## intermetallic CaZn6 (Pnma)
DFT (r2SCAN) results
Fermi-level density of states: 0.22 per eV per atom

## intermetallic Zr2InAl2 (P4/mbm)
DFT (r2SCAN) results
Fermi-level density of states: 0.40 per eV per atom

## intermetallic Nb2Ni3Ga (P63/mmc)
DFT (r2SCAN) results
Fermi-level density of states: 0.90 per eV per atom

## Sc2VGaC (scandium vanadium gallium carbide) (P4/mmm)
DFT (r2SCAN) results
Fermi-level density of states: 0.29 per eV per atom

## intermetallic LaY2Ni3In3 (Amm2)
DFT (r2SCAN) results
Fermi-level density of states: 0.73 per eV per atom

## intermetallic Y3NiAl2 (Pnma)
DFT (r2SCAN) results
Fermi-level density of states: 0.73 per eV per atom

## CrSnSe3 (chromium tin selenide) (P21/m)
r2SCAN+rVV10 results
Fermi-level density of states: 0.17 per eV per atom

## PbCuHgO4 (lead copper mercury oxide) (Imma)
r2SCAN+U results
Fermi-level density of states: 0.013 per eV per atom

## intermetallic La3Pd4Zn4 (Immm)
DFT (r2SCAN) results
Fermi-level density of states: 0.49 per eV per atom

## Ca2NiOsO6 (P21/c)
r2SCAN+U results
Fermi-level density of states: 0.24 per eV per atom

## intermetallic VMoCrMn (F-43m)
DFT (r2SCAN) results
Fermi-level density of states: 0.64 per eV per atom

## BaPdSb3 (Cmcm)
r2SCAN+rVV10 results
Fermi-level density of states: 0.40 per eV per atom